First-principles data

- perovskite SrTiO3/BaZrO3 (111) superlattice, alternating 2 and 2 cation planes, zero stress: HSE06 on r2SCAN+rVV10 geometries (remark: not checked against measurements) energy relative to 0.5 perovskite SrTiO3 + 0.5 perovskite BaZrO3 162.9 meV per formula unit